{"compound": "tetragonal MgZnSe2", "space_group": "#115", "system": "point defect Al(Mg), atomically ordered alloy, each species in equilibrium with its pure elemental phase", "method": "r2SCAN+rVV10 with HSE06 band edges", "remark": "not checked against measurements", "formation energy with Fermi level in mid gap [eV]": 0.66, "most stable charge with Fermi level in mid gap [e]": 1}
{"compound": "Al4Sb3As", "space_group": "P-43m", "system": "Fe on Al's site, an ordered alloy, with the pure elements as reservoirs", "method": "DFT-HSE06", "remark": "a hybrid suits this metal reservoir poorly; not checked against measurements", "formation energy with Fermi level in mid gap [eV]": 1.13, "most stable charge with Fermi level in mid gap [e]": -1, "formation energy with Fermi level at valence band top (charge 0) [eV]": 1.47, "formation energy with Fermi level at valence band top (charge -1) [eV]": 1.84}
{"compound": "paratellurite (tellurium dioxide)", "system": "point defect Bi(Te), μ_i = μ_i(pure element) for every species", "method": "r2SCAN with HSE06 band edges", "remark": "not checked against measurements", "formation energy with Fermi level in mid gap [eV]": -0.75, "most stable charge with Fermi level in mid gap [e]": -1}
{"compound": "cubic Mg3CdTe4", "space_group": "#215", "system": "point defect Ag(Cd), atomically ordered alloy, each species in equilibrium with its pure elemental phase", "method": "r2SCAN+rVV10 with HSE06 band edges", "remark": "not checked against measurements", "formation energy with Fermi level in mid gap [eV]": 1.27, "most stable charge with Fermi level in mid gap [e]": -1}